First-principles data

| Crystal | Space group | Case | Method | Result |
|---|---|---|---|---|
| Zr2NbHfSi4 | #6 | - | SCAN | volume 17 Å³ per atom |
| ordered Si0.5Ge0.5 | #156 | - | DFT-HSE06 | calculated smallest direct gap 1.250 eV |
| ordered Ge0.25Si0.75O2 | #12 | +2.4% (001) biaxial strain | DFT-PBEsol | lattice constant a 8.720 Å; lattice constant b 5.624 Å; lattice constant c 4.175 Å; density 4.621 g/cm³; mean distance to the nearest neighbour 1.810 Å; shortest distance from Ge to its first shell of neighbours 1.891 Å |
| In4GaAl2P7 | #160 | 2 GPa | DFT-PBEsol | electron effective mass 0.13 electron masses |